DFT results

Compound; Symmetry; Theory; Result
TlMoO2F3; #4; at 0 K, r2SCAN; "largest clamped electro-optic coefficient 5.48 pm/V; maximum clamped electro-optic figure of merit n³r 35.0 pm/V; constant-strain n³r normalised by the permittivity along the field for the most favourable direction 2.41 pm/V"
NaZrTcH6; #216; at 0 K, r2SCAN; "largest clamped electro-optic coefficient 15.73 pm/V; maximum clamped electro-optic figure of merit n³r 376.0 pm/V; constant-strain n³r normalised by the permittivity along the field for the most favourable direction 15.85 pm/V"
YAl2AsSe6; #1; at 0 K, r2SCAN; "largest clamped electro-optic coefficient 19.16 pm/V; maximum clamped electro-optic figure of merit n³r 365.8 pm/V; largest clamped electro-optic figure of merit n³r/ε with ε along the field 24.02 pm/V"
CsAu2F7; #9; at 0 K, LDA; "largest clamped electro-optic coefficient 4.15 pm/V; maximum clamped electro-optic figure of merit n³r 17.8 pm/V; largest clamped electro-optic figure of merit n³r/ε with ε along the field 3.97 pm/V"